Calculated properties

## AlN, Sc–S complex (Sc_Al–S_N), in its lowest form at each charge
HSE06 hybrid DFT results
remark: not checked against measurements
(+/0) donor level above the valence band: 4.87 eV
pressure coefficient of the (+1/0) transition level relative to the valence band maximum: 7 meV/GPa
pressure coefficient of the depth of the (+1/0) charge transition level below the conduction band edge: 36 meV/GPa

## As substitutional at the Se site of freestanding single-layer 1T-SnSe2
r2SCAN+rVV10 results
remark: one charge is never the lowest in HSE06 (negative U); such values missed their lab check
(0/-) acceptor level above the valence band: 0.58 eV
(0/-) acceptor level below the conduction band: 0.52 eV
vacuum-referenced (0/-1) charge transition level: -5.76 eV

## Dy2O3 in Ia-3, Rh on Dy's site, on the 8a site with 6 O neighbours at a mean 2.28 Å
r2SCAN with HSE06 band edges results
remark: less sure for a partly filled d or f shell; a charge may not be stable; an unsure finite-size correction; the host's gap may be too narrow
(3-/4-) transition level above the valence band: 5.23 eV
(3-/4-) transition level below the conduction band: 0.22 eV

## α-quartz GeO2 in P3121, interstitial Au
DD-RSH-CAM results
remark: a lower state may be missing; spin-orbit coupling matters here, and is left out; less sure for a partly filled d or f shell; the carriers may be the host's own; a charge may not be stable; the host's gap may be too wide; this method missed its lab check
(4+/3+) transition level above the valence band: 0.96 eV
(4+/3+) transition level below the conduction band: 7.42 eV
(3+/2+) triple donor level above the valence band: 1.81 eV
(3+/2+) triple donor level below the conduction band: 6.56 eV

## AlGa7As8 in F-43m, Ti interstitial defect (Ti_i), an ordered alloy
HSE06 hybrid DFT results
remark: a lower state may be missing; spin-orbit coupling matters here, and is left out; less sure for a partly filled d or f shell; this method missed its lab check
(2+/+) double donor level above the valence band: 0.61 eV
(2+/+) double donor level below the conduction band: 0.88 eV

## an extra La atom in amorphous GeO2, mean over cells' lowest sites
PBEsol on r2SCAN geometries results
remark: not checked against measurements; a learned potential made the glass
(3+/+) transition level above the valence band: 1.23 eV

## 4H-SiC in P63mc, C–Mg complex (C_i–Mg_Si), on the quasi-cubic site of Si, net spin 0 μB at charge +2 and 1 μB at charge +1, in a metastable form at charge +2
r2SCAN meta-GGA results
remark: it has rearranged away from the named sites; the same atoms are lower as another defect; this method missed its lab check
(2+/+) double donor level above the valence band: 0.04 eV
(2+/+) double donor level below the conduction band: 2.57 eV

## an adatom of Si on free-standing monolayer 1T-HfS2
r2SCAN+rVV10+SOC results
remark: such values missed their lab check
(2+/+) double donor level above the valence band: 0.92 eV
(2+/+) double donor level below the conduction band: 0.64 eV
vacuum-referenced (+2/+1) charge transition level: -5.72 eV
(+/0) donor level above the valence band: 1.28 eV
(+/0) donor level below the conduction band: 0.29 eV
vacuum-referenced (+1/0) charge transition level: -5.37 eV

## TiZrPb2O6 in R3m, Fe-on-Pb substitution (Fe_Pb), on the 3a site with 9 O neighbours at a mean 2.77 Å
DD-RSH-CAM results
remark: not converged with the cell's size; a lower state may be missing; less sure for a partly filled d or f shell; a charge may not be stable; the carriers may be the host's own; this method missed its lab check
(-/2-) double acceptor level above the valence band: 3.32 eV
(-/2-) double acceptor level below the conduction band: 1.10 eV

## corundum (Al2O3), C-on-O substitution (C_O), net spin 0 μB at charge +6 and 1 μB at charge +5, in a metastable form at charge +5
HISS results
remark: it has rearranged away from the named sites; one charge is never the lowest (negative U); the same atoms are lower as another defect; an unsure charge correction; this method missed its lab check
(6+/5+) transition level above the valence band: 3.35 eV
(6+/5+) transition level below the conduction band: 6.09 eV

## Zn3MgSe4 in P-43m, Co-on-Mg substitution (Co_Mg), an ordered alloy
r2SCAN with HSE06 band edges results
remark: less sure for a partly filled d or f shell; the host's gap may be too narrow; this method missed its lab check
(0/-) acceptor level above the valence band: 2.50 eV
(0/-) acceptor level below the conduction band: 0.14 eV

## Bi3SbTe6 in R-3m, Si-on-Te substitution (Si_Te), an ordered alloy, on the 6c site with 3 Bi neighbours at a mean 3.07 Å
HSE06 hybrid DFT results
remark: spin-orbit coupling matters here, and is left out; this method missed its lab check
(0/2-) transition level above the valence band: 0.36 eV
(0/2-) transition level below the conduction band: 0.36 eV

## CdMg3Te4 in P-43m, Zr-on-Cd substitution (Zr_Cd), an ordered alloy
HSE06 hybrid DFT results
remark: spin-orbit coupling matters here, and is left out; less sure for a partly filled d or f shell; the host's gap may be too narrow
(2+/+) double donor level above the valence band: 0.99 eV
(2+/+) double donor level below the conduction band: 1.76 eV
(+/0) donor level above the valence band: 1.93 eV
(+/0) donor level below the conduction band: 0.82 eV

## galena (PbS) in Fm-3m, F on S's site
HSE06 + a hydrogenic model with r2SCAN's band mass results
remark: spin-orbit coupling matters here, and is left out; this method missed its lab check
(+/0) donor level above the valence band: 0.80 eV
(+/0) donor level below the conduction band: 0.00 eV

## orthorhombic ZrPbO3, Se-on-O substitution (Se_O), on the 4f site with 2 Zr neighbours at a mean 2.05 Å
G0W0@r2SCAN + r2SCAN relaxation energies results
remark: an unsure finite-size correction; a lower state may be missing; the host's gap is unsure; not converged with the cell's size; not checked against measurements
(6+/0) transition level above the valence band: 1.12 eV

## α-quartz SiO2 in P3221, vacancy of O next to a vacancy of Si, in its lowest form at each charge
r2SCAN meta-GGA results
remark: depends on the cell's size; not checked against measurements
(-/2-) double acceptor level above the valence band: 3.17 eV
pressure coefficient of the (-1/-2) transition level relative to the valence band maximum: -302 meV/GPa
pressure coefficient of the depth of the (-1/-2) charge transition level below the conduction band edge: 395 meV/GPa